Calculated properties

NbVO5 (P4/n); r2SCAN+U; shear modulus μ: 47 GPa; Young modulus: 102 GPa
GaAlN2 (No. 33); r2SCAN+rVV10; net spin moment: 0.0 μB per atom
cubic Laves phase YCo2, (311) face; r²SCAN; WF: 3.3 eV
Al4Rh2O9 (No. 12); HSE06; calculated minimum direct energy gap: 3.96 eV; calculated energy gap including spin-orbit interaction: 3.82 eV; mass density: 5.38 g cm⁻³; decomposition energy (negative if stable): 26 meV per atom
Y3Si6N11 (No. 100); r²SCAN; net spin moment: 0.0 μB per atom
GaSn9 (No. 82); r²SCAN; ΔHf: 0.0 eV per atom
boron phosphide (No. 186), temperature: 300; r2SCAN+rVV10; c-axis lattice thermal conductivity at room temperature from the Boltzmann transport equation with r2SCAN: 260.36 W/(m K); vs experimental value: BP (zincblende, F-43m): thermal conductivity 4.6 W/(cm K)
Ta2MoCN2 (No. 156); PBEsol; mass density: 13.11 g cm⁻³; decomposition energy (negative if stable): 62 meV per atom; total density of states (TDOS) at EF: 0.18 per eV per atom
TlBa2BiAsF5 (P3m1); HSE06 with spin-orbit coupling; CBM k-linear spin-splitting strength (HSE06+SOC): 2.51 eV Å; HSE06 overall share of conduction-band-edge spins along a single axis: 50 %; Eg^dir − Eg (HSE06+SOC): 0.00 eV; overall uniaxial spin fraction at the valence band maximum in HSE06: 50 %; HSE06 VBM valley splitting: 0.000 meV; HSE06 Rashba fraction of the CBM spin texture: 100 %
BeGeN2 (I-42d); HSE06; atomic volume: 9 Å3/atom
LiVRuSi (P4/nmm); r²SCAN; highest magnetic moment on any atom: 1.80 μ_B; Js: 0.00 T; energy of the lowest non-ferromagnetic order relative to the ferromagnetic state: -202 meV per magnetic atom
Ga5Si2As5Te4 (No. 21); r2SCAN+rVV10; calculated minimum direct energy gap: 0.19 eV
Nb2MoIn8 (No. 139); a learned potential, on a structure that the potential relaxed and DFT didn't; mean atomic volume of the structure optimised with a machine-learned potential and not with DFT: 22.90 Å3/atom; MLFF formation energy E_form of the MLFF-optimised structure without DFT re-optimisation: 0.018 eV per atom; machine-learned force field energy above the hull of competing phases (MLFF-optimised geometry, not optimised by DFT): 99 meV per atom
Y3Cu3O8 (P21), (10-2) surface; r²SCAN; surface formation energy: 0.9 J/m2
Bi6O6TeBr4 (No. 38); HSE06; mass density: 7.76 g cm⁻³
TiV4Al2C3 (No. 166); r²SCAN; electrical resistivity of a square nanowire 8 nm wide at room temperature (r2SCAN): 23.0 uOhm cm